Br at the O position (next to 2 Sc and 1 Ta) in wolframite-type scandium orthotantalate (space group P2/c) (1 in 16) was studied in CAM-B3LYP, where its theoretical gap between filled and empty levels equals 4.747 eV and its net spin moment of the cell equals 1 μB.

Within HSE, a neutral F interstitial in Mg2Zn2S3Te (space group P3m1) (32-atom cell) is found to have a theoretical gap between filled and empty levels of 0.000 eV.

InGa₄As₂Sb₃ (space group I4̄m2) was studied in GGA-PBEsol, where its theoretical gap between filled and empty levels equals 0.000 eV.

Within SOGGA11, Cr substituting for V in tetragonal zircon BiVO4 (space group I41/amd) (1 in 6) is found to have a theoretical gap between filled and empty levels of 0.000 eV.

V substituting for Mn in MnPtSe4 (space group C2/m) (1 in 6) was studied in vdW-DF2 (remark: not the ground state; doubtful: the moment doesn't fit the electron count, so bands are partly filled on this k-mesh), where its theoretical gap between filled and empty levels equals 0.000 eV.

Within optPBE-vdW, Na substituting for Nb in fergusonite YNbO4 (space group C2/c) (1 in 4) is found to have a theoretical gap between filled and empty levels of 0.504 eV.

Rh at the Ge position in GST-124 (space group R3m) (1 in 7) was studied in r2SCAN+rVV10, where its theoretical gap between filled and empty levels equals 0.000 eV.

Within SCAN+rVV10, a neutral Al-on-Ga antisite (site 3 of 3) in In₂Ga₃AlSb₆ (space group Pm) (24-atom cell) is found to have a theoretical gap between filled and empty levels of 0.015 eV.

A neutral Zn vacancy (next to 4 Se) in Hg2Zn3Se4Te (space group R3m) (40-atom cell) was studied in GGA-PBEsol, where its theoretical gap between filled and empty levels equals 0.000 eV.

Within r2SCAN+rVV10, N at the Se position (site 3 of 3) in ordered MoSe₁.₇₅S₀.₂₅ (space group R3m) (1 in 14) is found to have a theoretical gap between filled and empty levels of 0.000 eV.

A neutral S-on-Br antisite in ScBi2S4Br (space group C2/m) (48-atom cell) was studied in LDA, where its theoretical gap between filled and empty levels equals 0.075 eV.

Within r²SCAN, a neutral In-on-Bi antisite in InBiO₄ (space group P2/c) (24-atom cell) is found to have a theoretical gap between filled and empty levels of 0.474 eV.

Within r²SCAN, a neutral Al vacancy in InAlAsSb (space group R3m) (28-atom cell) (remark: doubtful: the moment doesn't fit the electron count, so bands are partly filled on this k-mesh) is found to have a theoretical gap between filled and empty levels of 0.000 eV.

Within r²SCAN, F at the O position in SrRuTeO₆ (space group P312) (1 in 18) is found to have a theoretical gap between filled and empty levels of 0.338 eV.

Within r²SCAN, In₅GaPSb₅ (space group Cm) is found to have a theoretical gap between filled and empty levels of 0.000 eV.

Within PBE0, Pb at the P position in ZrP₂S₆ (space group P4₂/m) (1 in 8) is found to have a theoretical gap between filled and empty levels of 2.105 eV, a net spin moment of the cell of 1 μB and a largest spin moment on one atom of 0.296 μB.